[DFT (r2SCAN)] Mg2Rh3Si(11-23) surface in R-3m: work function φ = 4.2 eV
[DFT (r2SCAN)] TmNiGa(210) surface in Pnma, NM calculation: work function φ = 3.6 eV
[DFT (r2SCAN)] HfZn3Ga3 in R-3m, (01-12) surface: work function φ = 4.2 eV
[DFT (r2SCAN)] HfZr5N6(21-30) surface in P63/mcm: work function φ = 3.0 eV
[DFT (r2SCAN)] Sr4Ni3C5(100) surface in C2/m, NM calculation: work function φ = 2.5 eV
[DFT (r2SCAN)] Li4PdAl3(112) surface in P-4m2: work function φ = 4.0 eV
[DFT (r2SCAN)] Ti2Ta3W(-121) surface in P-1: work function φ = 4.8 eV
[DFT (r2SCAN)] Ta3Nb2B6 in Cmmm, (081) surface: work function φ = 4.6 eV
[DFT (r2SCAN)] Sc3GeSe2(103) surface in Immm: work function φ = 3.4 eV
[DFT (r2SCAN)] Zr3Co(021) surface in Cmcm: work function φ = 3.2 eV
[DFT (r2SCAN)] BaIn6(112) surface in P4/nbm: work function φ = 3.7 eV
[DFT (r2SCAN)] Fe3Co4Si(114) surface in I4/mmm: work function φ = 4.8 eV